Calculated properties

formula & symmetry & system & method & remark & surface formation energy [J/m^2] \\
\hline
Mg5Pt11Ge2 & P4/mmm & (001) surface plane & r²SCAN & - & 1.3 \\
La3WO6Cl3 & P6_3/m & (11-20) surface plane & r²SCAN & - & 0.6 \\
Sc4TaC4 & C2/m & (001) surface plane & r²SCAN & - & 1.3 \\
Cu2Ti5O12 & P21/c & (010) surface & r²SCAN+U+rVV10 & - & 1.2 \\
Hg3ZnSe4 & I-42m & (001) surface plane & r²SCAN+rVV10 & - & 0.3 \\
barium orthovanadate & R-3m & (10-11) surface plane & r²SCAN & - & 0.7 \\
SrCu2GeSe4 & Ama2 & (100) surface plane & r²SCAN & - & 0.5 \\
Bi2Sn5O13 & P-1 & (011) surface plane & r²SCAN+rVV10 & - & 1.1 \\
TbYPt6 & Fm-3m & (211) surface plane & r²SCAN+rVV10 & - & 2.3 \\
MgMo9Zn7Al18Ge & P1 & (42-1) surface plane & r²SCAN & - & 1.7 \\
BaSrLuH7 & C2/c & (10-1) surface plane & r²SCAN & - & 0.4 \\
Ag2MoO4 & Fd-3m & (100) surface, another cut & r²SCAN & may be polar & 0.8 \\
PbBAsO5 & P3_1 & (11-21) surface plane & r²SCAN & - & 0.6 \\
LiSm4Ni & F-43m & (111) surface plane, different cut, spin-unpolarized & r²SCAN & - & 1.0 \\
Ba5V3O12F & P63/m & (10-11) surface & r²SCAN & - & 0.6 \\
Mg5Ag9 & Pmma & (100) surface plane & r²SCAN & - & 0.9 \\
Mg2TeS & I-42d & (102) surface & r²SCAN & - & 0.5 \\
calcium strontium orthosilicate & P2_1/c & (10-3) surface plane & r²SCAN & - & 0.9 \\
InHf3N2 & P6_3/mmc & (10-11) surface plane & r²SCAN & - & 1.8 \\
PdPt5 & C2/m & (13-1) surface plane & r²SCAN & - & 1.7 \\
NdNi2Ge2 & I4/mmm & (103) surface plane, spin polarisation off & r²SCAN & - & 1.2 \\
CaLu2O4 & Cmcm & (131) surface plane & r²SCAN & - & 1.3 \\
Zn2Ge3O8 & C2/c & (001) surface plane & r²SCAN & - & 1.1 \\
Ca4MgNi & F-43m & (110) surface, no spin & r²SCAN & - & 0.6 \\
Zn4PSe2I & I-42m & (101) surface plane & r²SCAN & - & 0.3 \\
ZrMoC2 & P6_3/mmc & (10-10) surface plane & r²SCAN & - & 2.8 \\
Ag5Cu2I8 & P-42m & (102) surface plane & r²SCAN & - & 0.1 \\
Pd3Pb3Bi4 & R-3 & (10-11) surface plane & r²SCAN+rVV10 & - & 0.6 \\
LiCrF6 & R-3 & (010) surface plane & r²SCAN+U+rVV10 & - & 0.2 \\
AgCu2O4 & P2_1/c & (101) surface plane & r²SCAN & - & 0.9 \\
Re3Ir & P6_3/mmc & (0001) surface plane & r²SCAN & - & 3.0 \\
Zr3N2F6 & P-62m & (0001) surface plane & r²SCAN & - & 0.8 \\